First-principles data

Calculations on the oxygen vacancy in KLaNaNbO<sub>5</sub> in P4/nmm, #129 (Wyckoff 8j, x = 0.02, y = 0.02, z = 0.68) with r2SCAN with HSE06 band edges (remark: further charges may be stable) yield an E(+/2+) - E<sub>VBM</sub> of 3.46 eV, an E<sub>CBM</sub> - E(+/2+) of 1.61 eV, an E(0/+) - E<sub>VBM</sub> of 3.91 eV and an E<sub>CBM</sub> - E(0/+) of 1.16 eV.